1. InGe₂SbS₅, 2D sheet, +3.6% biaxial strain in its plane: r2SCAN mean distance to the nearest neighbour 2.684 Å, height between the outermost atoms 12.04 Å, shortest distance from S to its first shell of neighbours 2.559 Å, longest distance from S to its first shell of neighbours 2.924 Å
2. molybdenum trioxide in Cmcm, +3.6% shear strain between [100] and [001]: rev-vdW-DF2 mean distance to the nearest neighbour 1.802 Å, shortest distance from Mo to its first shell of neighbours 1.679 Å, longest distance from Mo to its first shell of neighbours 1.679 Å
3. ordered GaP₀.₂₅As₀.₇₅ in I4̄2m, on the lattice of In4PAs3: r2SCAN mean distance to the nearest neighbour 2.595 Å, mean distance from the Ga site to its 4 nearest neighbours 2.623 Å
4. ordered MnS₀.₅Se₀.₅ in P4mm, +1.5% biaxial strain in the (001) plane, other dimensions held: rVV10 mean distance to the nearest neighbour 2.404 Å, shortest distance from Se to its first shell of neighbours 2.502 Å, longest distance from Se to its first shell of neighbours 2.502 Å
5. ordered Hf₀.₇₅Zr₀.₂₅O₂ in Amm2, +1.6% biaxial strain in the (001) plane, other dimensions held: PBE mean distance to the nearest neighbour 2.080 Å, shortest distance from O to its first shell of neighbours 2.075 Å, longest distance from O to its first shell of neighbours 2.093 Å
6. ordered W₀.₅Mo₀.₅N in P3m1, -4.5% biaxial strain in the (0001) plane, other dimensions held: PBE mean distance to the nearest neighbour 2.115 Å, shortest distance from N to its first shell of neighbours 2.095 Å, longest distance from N to its first shell of neighbours 2.190 Å
7. rhombohedral barium titanate, -3.6% uniaxial strain along [1-100], other dimensions held: PBE mean distance to the nearest neighbour 2.054 Å, shortest distance from O to its first shell of neighbours 1.872 Å, longest distance from O to its first shell of neighbours 1.896 Å
8. open-framework silicon (Si24), -3.6% uniaxial strain along [010], other dimensions held: PBE mean distance to the nearest neighbour 2.307 Å, shortest distance from Si to its first shell of neighbours 2.291 Å, longest distance from Si to its first shell of neighbours 2.385 Å
9. tetragonal lead titanate, +4.5% uniaxial strain along [110], other dimensions held: PBEsol mean distance to the nearest neighbour 2.010 Å, longest distance from Ti to its first shell of neighbours 2.011 Å
10. Ta₂W₃N₅ in P6̄m2, +2.4% biaxial strain in the (0001) plane, other dimensions held: PBE mean distance to the nearest neighbour 2.236 Å, shortest distance from Ta to its first shell of neighbours 2.249 Å, longest distance from Ta to its first shell of neighbours 2.259 Å
11. TiReS₃Se in P3m1, -3% biaxial strain in the (0001) plane, other dimensions held: PBE+D3(BJ) mean distance to the nearest neighbour 2.408 Å, shortest distance from Ti to its first shell of neighbours 2.371 Å, longest distance from Ti to its first shell of neighbours 2.516 Å
12. ordered Sc₀.₅Ga₀.₅N in P2/m, on the lattice of ScInN2: PBEsol mean distance to the nearest neighbour 2.117 Å, mean distance from the Ga site to its 6 nearest neighbours 2.290 Å
13. vanadium(II) bromide in P3̄m1, on the lattice of VI2: PBE+D3(BJ) mean distance to the nearest neighbour 2.700 Å, mean distance from the Br site to its 3 nearest neighbours 2.700 Å
14. Cd₂Zn₂PbGeO₈ in Pmm2, +4.5% shear strain between [100] and [010]: PBE mean distance to the nearest neighbour 2.023 Å, shortest distance from Pb to its first shell of neighbours 2.083 Å, longest distance from Pb to its first shell of neighbours 2.274 Å
15. ScBiSe2Te, sheet: PBEsol mean distance to the nearest neighbour 2.822 Å, height between the outermost atoms 6.800 Å, lattice constant a 4.040 Å, mean distance from the Bi site to its 6 nearest neighbours 2.951 Å
16. Co₂PdFe in P2₁/m, -2.25% biaxial strain in the (001) plane, other dimensions held: PBEsol mean distance to the nearest neighbour 2.431 Å, shortest distance from Fe to its first shell of neighbours 2.414 Å, longest distance from Fe to its first shell of neighbours 2.604 Å
17. FePTe₃, 2D sheet, +2% uniaxial strain in its plane, at right angles to a shortest lattice vector: LDA mean distance to the nearest neighbour 2.438 Å, height between the outermost atoms 2.934 Å, shortest distance from P to its first shell of neighbours 2.148 Å, longest distance from P to its first shell of neighbours 2.148 Å, transverse strain in the plane -0.681 %
18. sodium antimonide in P6₃/mmc, on the lattice of Na3As: PBEsol mean distance to the nearest neighbour 2.949 Å, mean distance from the Sb site to its 11 nearest neighbours 3.125 Å
19. cobalt monogermanide in Pm3̄m, on the lattice of CoFe: PBEsol mean distance to the nearest neighbour 2.423 Å, mean distance from the Ge site to its 8 nearest neighbours 2.423 Å
20. AlCu in P6̄m2, on the lattice of CoCu: PBEsol mean distance to the nearest neighbour 2.467 Å, mean distance from the Al site to its 12 nearest neighbours 2.498 Å
21. MgZnSiO4 in I212121, +1.5% uniaxial strain along [010], other dimensions held: PBEsol mean distance to the nearest neighbour 1.743 Å, shortest distance from Si to its first shell of neighbours 1.647 Å, longest distance from Si to its first shell of neighbours 1.654 Å
22. LaPt₅ in P6/mmm, +1.6% uniaxial strain along [1-100], other dimensions held: r2SCAN mean distance to the nearest neighbour 2.781 Å, shortest distance from Pt to its first shell of neighbours 2.708 Å, longest distance from Pt to its first shell of neighbours 2.743 Å
23. TaVO5 in Pm, on the lattice of TaNbO5: PBEsol mean distance to the nearest neighbour 1.862 Å, mean distance from the V site to its 6 nearest neighbours 1.979 Å
24. ordered Ta₀.₅Nb₀.₅P in Pc, +3% biaxial strain in the (001) plane, other dimensions held: PBEsol mean distance to the nearest neighbour 2.553 Å, shortest distance from P to its first shell of neighbours 2.551 Å, longest distance from P to its first shell of neighbours 2.588 Å
25. Ta₃Mo₃Ga₂C₄ in P3m1, on the lattice of Ta3Mo3Al2C4: PBEsol mean distance to the nearest neighbour 2.247 Å, mean distance from the Ga site to its 12 nearest neighbours 2.926 Å
26. ordered Si₀.₅Ge₂.₅N₄ in Pm, +1.5% shear strain between [010] and [001]: PBE mean distance to the nearest neighbour 1.826 Å, shortest distance from Si to its first shell of neighbours 1.753 Å, longest distance from Si to its first shell of neighbours 1.802 Å
27. antimony selenide, 2D sheet: PBEsol mean distance to the nearest neighbour 2.691 Å, height between the outermost atoms 6.011 Å, lattice constant a 3.972 Å, lattice constant b 9.968 Å, mean distance from the Se site to its first shell of neighbours 2.739 Å
28. Hf₃Ta₃BC₅ in Cm, +1.6% biaxial strain in the (001) plane, other dimensions held: PBEsol mean distance to the nearest neighbour 2.265 Å, shortest distance from C to its first shell of neighbours 2.245 Å, longest distance from C to its first shell of neighbours 2.342 Å
29. Cs₂TlBiBr₆ in Fm3̄m, +1.5% biaxial strain in the (001) plane, other dimensions held: PBE mean distance to the nearest neighbour 3.199 Å, shortest distance from Cs to its first shell of neighbours 4.309 Å, longest distance from Cs to its first shell of neighbours 4.340 Å
30. Ga₂B₃N₄P in Imm2, on the lattice of Al2B3N4P: PBE mean distance to the nearest neighbour 1.755 Å, mean distance from the Ga site to its 4 nearest neighbours 1.896 Å
31. CuMn₂BiSe₄ in Cm, +2% uniaxial strain along [010], other dimensions held: PBEsol mean distance to the nearest neighbour 2.470 Å, shortest distance from Cu to its first shell of neighbours 2.415 Å, longest distance from Cu to its first shell of neighbours 2.442 Å
32. Pt₃NiSe₄ in R3m, on the lattice of Pt3NiTe4: rev-vdW-DF2 mean distance to the nearest neighbour 2.497 Å, mean distance from the Se site to its 3 nearest neighbours 2.497 Å